DFT results

| compound | space group | functional | calculated band gap [eV] |
|---|---|---|---|
| TlInF3 | C2/m | vdW-DF3-opt1 | 1.86 |